According to PBEsol, ordered CsBa0.5Sr0.5Cl3 (space group P4/m, #83) has a G_Hill of 8.14 GPa, a Young's modulus E in the Hill approximation of 21.53 GPa, a maximum zone-centre phonon frequency ω_max of the modelled cell of 227.6 1/cm, a Voigt-Reuss-Hill Poisson ratio ν_VRH of 0.323, a longitudinal acoustic velocity (polycrystalline average) of 3.116 km s⁻¹ and a polycrystalline transverse sound velocity of 1.592 km s⁻¹.
According to LDA, Na2RbH3 (space group Immm, #71) (-0.75% [001] uniaxial strain) has a lowest optical-branch frequency at the BZ center (negative for an imaginary mode) of 83.44 1/cm.
At the PBEsol+SOC level, CdAg3 (space group Pm-3m, #221) shows an electronic DOS in a window of about ±0.2 eV centered on the Fermi energy of 0.267 states/eV per atom and a mean Fermi velocity ⟨v_F⟩ of 12.67 10⁵ m/s.
At the AFQMC level, Ga2CO (space group I-42d, #122) shows a cohesive energy E_c of 4.784 eV/atom.